DFT results

compound, case, theory, breaking C–I bond length [angstrom], Mayer bond order for the C-I bond being cleaved, length of the forming Rh–C bond [angstrom], Mayer bond order (MBO) of the Rh–C bond being formed, length of the forming Rh–I bond [angstrom], Mayer bond order (MBO) of the Rh–I bond being formed
transition state of the gas-phase oxidative addition Rh(C2H4)2(acac) + CH3CH2I → Rh(C2H4)2(C2H5)(acac)I, singlet path; acac: acetylacetonate, ωB97X-D3(BJ), 2.56, 0.56, 2.57, 0.39, 2.67, 0.67